## reaction Nb(N(CH3)2)2* → Nb(CH3NCH2)(N(CH3)2)* + H* on Si-terminated NbSi2(10-12)
r²SCAN+rVV10//rev-vdW-DF2 results
remark: this method puts whole depositions too far uphill
reaction energy at infinite separation of the adsorbed species: -0.18 eV

## dried non-crystalline SiO<sub>2</sub> with strained, surface-exposed Si and free OH at an areal density of 1.4 nm⁻², C atom (bonded to 3 H and C) of intact adsorbed SiMe3(OEt), θ = 0.69 nm⁻²
PBEsol ΔSCF on r²SCAN+rVV10 geometries results
remark: not checked against measurements; one small patch, and a learned potential made the glass; the surface is metastable, as it has a lower form
core-level C 1s binding-energy shift (relative to C bonded to 3 H and C in gaseous SiMe3(OEt)): 0.45 eV

## surface reaction AlH<sub>2</sub>I_ads → AlH<sub>2</sub>_ads + I_ads on CoAl(110), Al/Co termination
rev-vdW-DF2 results
remark: this method puts whole depositions too far uphill
reaction energy at infinite separation of the adsorbed species: -0.18 eV

## rutile TiO2 (P42/mnm), interstitial H
DFT-HSE06 results
remark: not checked against measurements
ZPL energy for hole capture by the 0 charge state: 3.19 eV
reorganization energy for hole capture by the q = 0 defect: 0.80 eV
⟨ħω⟩ (h⁺ capture, initial q = 0): 81 meV
lower bound to the Huang-Rhys S factor for hole capture at a centre in charge state 0: 9.9
crossing-point barrier for nonradiative multiphonon hole capture by the center in charge state 0: 1.76 eV
luminescence band maximum for radiative capture of a hole by the defect with charge 0: 2.38 eV

## amorphous InGaZnO4 of low density (5.53 g/cm³), metal with a share of the trapped electrons at an O vacancy (charge 0)
LAK on r²SCAN geometries results
remark: such values missed their lab check; a learned potential made the glass; some sites may ionize in a larger cell; some sites include a lasting rearrangement of the glass
⁷¹Ga nuclear quadrupole coupling constant C_Q (mean absolute value, 22 sites with Ga in that position): 17.4 MHz
minimum absolute ⁷¹Ga quadrupolar coupling constant C_Q among 22 sites where that atom is Ga: 4.1 MHz
⁷¹Ga nuclear quadrupole coupling constant C_Q (largest absolute value, 22 sites with Ga in that position): 28.0 MHz
1σ scatter in the magnitude of C_Q(⁷¹Ga) over 22 sites occupied by Ga: 6.1 MHz

## gas-phase dissociation Zn(OAc)2⁻ → Zn(OAc)⁻ (rearranged) + OAc
ωB97M-V//ωB97X-D3(BJ) results
remark: not checked against measurements
dissociation energy at 0 K: 3.13 eV

## gaseous Zn(nBu), name: butylzinc
ωB97X-D3(BJ) results
ZPE: 3.307 eV

## gaseous Cu(acac), name: (acetylacetonato)copper
PBE0-D3(BJ)//ωB97X-D3(BJ) results
remark: not checked against measurements; the double hybrid and the other functionals disagree
ionisation energy (vertical): 7.84 eV
AIE: 7.48 eV

## Ta(110) with Zr on 1/4 of the lattice sites of the first layer
RPBE results
remark: the added element's arrangement is assumed
E<sub>vac</sub> − E<sub>F</sub>: 4.34 eV

## adsorbate-free Ru (0001) facet, C atom (in C2H5N; bonded to 3 H and N) of the adsorbed product of the step NMe2* → MeN=CH2* + H* (earlier: NMe2 is adsorbed alone), θ = 0.99 nm⁻²
PBEsol ΔSCF on r²SCAN+rVV10 geometries results
remark: not checked against measurements; the product may have lower forms
core-level C 1s binding-energy shift (relative to C bonded to 3 H and N in gaseous HNMe2, after adding the adsorbate-free surface's work function): -1.32 eV

## layered hexagonal phase of GaN with an yttrium cation fraction of 8.33%, constrained to stay flat, pinned to the wurtzite polymorph's (0001) surface mesh, biaxial in-plane strain of +3%, cation disorder from a single Ga<sub>44</sub>Y<sub>4</sub>N<sub>48</sub> SQS
DFT (LDA) results
remark: not checked against measurements
a lattice parameter: 3.302 Å
cell length c: 4.750 Å

## polar orthorhombic (Pca21) HfO2 with Zr on 50% of the cation sites, with the dopants filling adjacent cation planes in turn, normal to the polar phase's c axis, stress-free, Hf16Zr16O64 cell
DFT-HSE06 results
remark: not checked against measurements
K<sub>VRH</sub>: 216 GPa
Hill-averaged shear modulus: 115 GPa

## adsorbed RuO<sub>4</sub> on the aluminum-terminated (100) surface of RuAl already bearing 6.5 CH<sub>3</sub> per square nanometer, periodic surface cell of 1.07 square nanometres
optB88-vdW//rev-vdW-DF2 results
remark: the same calculation in rev-vdW-DF2 missed its lab check on clean surfaces; the surface itself rearranges; the layer rearranges into a higher form than its reference, and a lower one may exist
energy of adsorption (negative = exothermic): -6.51 eV
ΔE<sub>ads</sub> relative to the clean surface (positive = weaker adsorption): 1.83 eV

## 2H-MoSe<sub>2</sub> (P6<sub>3</sub>/mmc), Al<sub>i</sub>
r²SCAN+rVV10 results
Al–Se nearest-neighbour bond length for charge +1: 2.56 Å

## Ag(111) + 6.9 Cl/nm² (adsorbed on the bare surface), reaction Cl(g) → Cl(surface), in-plane supercell area: 0.86 nm2
RPBE//r²SCAN+rVV10 results
remark: r2SCAN+rVV10 missed its lab check
ΔE<sub>r</sub> averaged over coverage from 0 to this value: -2.31 eV

## CH<sub>3</sub>NC(CH<sub>3</sub>)NCH<sub>2</sub>_ads on iridium (111)
detailed balance with unit sticking on r²SCAN+rVV10//rev-vdW-DF2 results
remark: the same calculation in rev-vdW-DF2 missed its lab check on binding energies
lg(k<sub>des</sub>/s⁻¹) at T = 200 °C: -19.8
lg(k<sub>des</sub>/s⁻¹) at T = 300 °C: -13.0
lg(k<sub>des</sub>/s⁻¹) at T = 400 °C: -8.2

## (Y, Cl) co-doped anatase TiO<sub>2</sub> (2 Y_Ti + 2 Cl_O in 8 f.u.), energetically most favorable arrangement found, stress-free cell (P-1), referred to ideal anatase axes with a ≤ b, mechanically clamped single-domain response at 0 K
DFT-PBEsol results
remark: the same calculation in r2SCAN+rVV10 missed its lab check; functionals give different forms of the anatase cell
directionally averaged static relative permittivity ε<sub>r</sub>: 35.4
zero-frequency relative permittivity along a: 29.9
static κ along the b axis: 54.8
static ε<sub>r</sub> along c: 21.3

## orthorhombic Ag<sub>3</sub>Sn (Pmmn), [010](001) slip, cut between planes with d = 1.70 Å, axes chosen so that a > c > b
PBEsol on r²SCAN geometries results
remark: not checked against measurements
unstable stacking-fault energy, relaxed only along the normal: 868 mJ/m²

## AlN, As<sub>i</sub>, net charge -1 e
r²SCAN + T-matrix results
remark: not checked against measurements; the defect's scattering is probably a little low; a weak resonance can come from the cell's size; rough, as an atom is too loosely held to be harmonic
frequency of resonant phonon scattering: 1.8 THz

## H-passivated Si(100)-2×1 with each dimer atom bonded to one H, reaction BCl3 → BCl2* + Cl* (opening one of the surface's Si-Si bonds), 1.18 nm² periodic slab model
optB88-vdW//r²SCAN+rVV10 results
remark: r2SCAN+rVV10 missed its lab check on barriers
activation barrier from the adsorbed state: 1.75 eV
transition-state energy relative to the separated reactants: 1.39 eV

## MoSi<sub>2</sub> (210), C11b structure, unreconstructed, vicinal to (110)
r²SCAN+rVV10 on rescaled PBEsol geometries results
remark: not checked against measurements
E<sub>vac</sub> − E<sub>F</sub>: 4.70 eV

## adsorbate-free Cu (111) facet, O atom (bonded to H and C) of intact adsorbed EtCOOH, θ = 1.14 nm⁻²
r²SCAN on r²SCAN+rVV10 geometries results
net Bader charge of the oxygen atom in the ground state: -1.22 e
Bader atomic charge q(O) in the core-hole final state, hole charge counted: -0.80 e
core-hole-induced increase in the adsorbate's Bader electron count (overestimates CT): 0.60

## clean TiN(100) vs. amorphous Si<sub>3</sub>N<sub>4</sub> (4.3 NH<sub>2</sub>/nm², 4.3 NH/nm²), initial uptake of RuO4 after the inhibitor acetylacetone (enol) (100 Pa; a layer with a one-molecule gap in each cell wherever it stays), precursor partial pressure 10 Pa
transition-state theory on rev-vdW-DF2//r²SCAN+rVV10 (no better than guessing on published processes) results
remark: this method missed its lab check on sticking probabilities; first steps on ideal surfaces, not a film's selectivity; one patch of a glass that a learned potential made; the slab has a lower form; this approach missed its lab check on selectivity; uptake on TiN(100) is rough
base-10 logarithm of the TiN(100)-to-Si<sub>3</sub>N<sub>4</sub> uptake rate ratio at 150 °C: 9.5
base-10 logarithm of the TiN(100)-to-Si<sub>3</sub>N<sub>4</sub> uptake rate ratio at 250 °C: 9.0

## non-crystalline Zr<sub>2</sub>Al<sub>2</sub>O<sub>7</sub>, reaction Al-O + HF → Al-F + H-O of one molecule with one Al-O bond, at one 1.75 Å bond picked for a low transition state, with the attacked Al bonded to 4 O, and the leaving O to 2 Al and 1 Zr at angles of 108° and 112° to the bond, in the product
r²SCAN+rVV10 results
remark: a learned potential made the glass; other bonds change too; the molecule falls apart with no barrier; the attacked bond doesn't fully break
Al···O separation of the attacked centre and the leaving atom: 1.83 Å
Al···F separation of the attacked centre and the guest molecule's F: 2.32 Å
distance between the attacking molecule's fluorine and the transferring hydrogen: 1.89 Å
distance d(O–H) between the leaving and transferred atoms: 0.97 Å

## RuCp2 adsorbed on amorphous Si2N2O with 1.7 NH2, 3.4 OH and 3.4 NH per nm², coverage 0.85 per nm², intact
r²SCAN+rVV10 results
remark: not checked against measurements; one small patch, and a learned potential made the glass; the surface is metastable, as it has a lower form
adsorption energy, defined as E(adsorbate/surface) − E(surface) − E(free adsorbate): -0.79 eV

## the gas-phase dissociation MoSCl2 → MoSCl + Cl
r²SCAN-D4//ωB97X-D3(BJ) results
remark: not checked against measurements
BDE(0 K): 4.22 eV

## otherwise hydrogen-terminated Ge(001) 2x1 surface, reaction SiH2CH3* → SiH* + CH4(g) (elimination from an adsorbed fragment; the group's CH3 leaves with one of its own H atoms) at the two atoms of one dimer (Ge-SiH2CH3 and Ge-H), 2.56 nm² simulation cell
transition-state theory on ωB97M-V//r²SCAN+rVV10 results
remark: not checked against measurements
log10 k (s⁻¹) for barrier crossing from the initial state of the path, 300 °C: -12.4
log10 k (s⁻¹) for barrier crossing from the initial state of the path, 400 °C: -8.6
log10 k (s⁻¹) for barrier crossing from the initial state of the path, 500 °C: -5.8

## gaseous Si(OMe)3, name: trimethoxosilicon
ωB97M-V//ωB97X-D3(BJ) results
Si 3p character of the added electron's orbital in the geometry-optimised anion: 38 %
Si 3s character of the added electron's orbital in the geometry-optimised anion: 30 %
O 2p character of the added electron's orbital in the geometry-optimised anion: 20 %
C 2p character of the added electron's orbital in the geometry-optimised anion: 5 %
rms radius of the added electron's orbital at the anion equilibrium geometry: 1.8 Å

## TaAl3 (I4/mmm), D022 structure, in shear on (010) along [100], other stresses relaxed
DFT-PBEsol results
true shear stress at a shear strain of 1.4%: 1.97 GPa
true shear stress at a shear strain of 3.5%: 4.90 GPa
true shear stress at a shear strain of 7%: 9.58 GPa
true shear stress at a shear strain of 10.5%: 13.8 GPa
true shear stress at a shear strain of 14%: 17.5 GPa
true shear stress at a shear strain of 17.5%: 20.5 GPa

## amorphous In-Ga-Zn oxide (In:Ga:Zn = 1:3:6), O atom (bonded to 1 Ga and 2 Zn at 1.83 to 1.92 Å), defect-free, quenched sample 1
DFT-r2SCAN results
remark: such values missed their lab check; a learned potential made the glass
¹⁷O C_Q: 4.42 MHz
electric-field-gradient (EFG) asymmetry η: 0.32

## β-phase Si<sub>3</sub>N<sub>4</sub> (0001) surface with areal densities of 6.0 NH<sub>2</sub>/nm² and 6.0 NH/nm², band of the bend of NH bonded to two Si (mixed with the antisymmetric Si-N stretch of NH bonded to two Si; one mode per cell) at the reacting site after the step N-H* + Hf(NMe2)4 → N-Hf(NMe2)3* + HNMe2, slab model with a cell area of 1.5 nm²
rev-vdW-DF2 results
remark: such values missed their lab check in r2SCAN+rVV10; the product may have lower forms
band position (harmonic approximation): 1128 cm^-1

## electron-impact ion-pair formation from gas-phase Y(OH) giving Y⁺ + OH⁻
ωB97M-V//ωB97X-D3(BJ) results
remark: not checked against measurements; a ground state's spin is unsure; spin-contaminated
thermochemical reaction threshold ΔE(0 K): 10.04 eV